Calculated properties

With r2SCAN on HSE06 geometries, we obtain for Ba on Hf's site next to a vacancy of O in monoclinic HfO2 (P21/c) (charge -1, spin 1/2, on the O site with 3 Hf at a mean 2.08 Å, about C1 symmetry, nucleus: Hf with 6 O at 1.99 to 2.24 Å, 3.59 Å from the atom with the most spin) a net unpaired spin inside the atomic Voronoi polyhedron of 0.212 electrons.

With rev-vdW-DF2, we obtain for the reaction Co(CH3CH(CH2)CH3)(tmeda)Cl* → Co(CH3C(CH2)CH3)(tmeda)Cl* + H* on Al/Co-terminated CoAl(110) (tmeda: tetramethylethylenediamine) (remark: the barrier may be far too high, as the path may not begin at the reactant's lowest pose) a C-H separation at the saddle point for the dissociating bond of 1.53 Å, an imaginary frequency of the transition state (magnitude, rigid slab) of 896 cm^-1, a net atomic Bader charges summed over the adsorbate in the transition state of -1.15 e and a zero-point vibrational energy correction to the forward reaction barrier of -0.10 eV.